A Ga atom (neighbours O at 1.82, 1.85, 1.89 and 1.95 Å; nearest metal Ga at 3.03 Å; 2.82 Å from the defect) at interstitial H (charge 0; as H on metal; nearest metals Zn at 1.7 Å, Ga at 2.2 Å, Zn at 2.8 Å, Ga at 2.8 Å and Ga at 3.0 Å) in InGaZnO4 (amorphous) was studied in LAK on r2SCAN geometries (remark: a learned potential made the glass; this form is never the stable one in HSE06), where its atomic s spin population ρ_s in the PAW sphere equals -0.004 electrons, its l = 1 projected spin population in the atom's PAW augmentation sphere equals -0.004 electrons and its n_d↑ − n_d↓ in the atom's PAW sphere equals 0.002 electrons.